Al4NbTi3 (Pm) was studied in r²SCAN (remark: without LO-TO splitting), where its highest-frequency Γ mode without LO–TO splitting equals 370 cm-1. SnPdTe4 (C2/m) was studied in rev-vdW-DF2, where its ΔHf equals -0.2 eV/atom. Within PBEsol, ScZrLa2Ge2 (Immm) is found to have a DOS within ~0.2 eV of EF of 1.361 states/eV per atom, a polycrystalline shear modulus in the Voigt-Reuss-Hill approximation of 20.06 GPa, a modulus of elasticity (Hill average) of 54.68 GPa, a ν_VRH of 0.363, a longitudinal sound speed in the polycrystalline material of 3.849 km/s and a S-wave velocity of the polycrystalline material of 1.785 km/s. Within HSE06, ZrLaN2 (R-3m) is found to have a DOS within ~0.2 eV of EF of 0.225 states/eV per atom and a mean magnitude of the group velocity on the Fermi surface of 8.393 10⁵ m/s.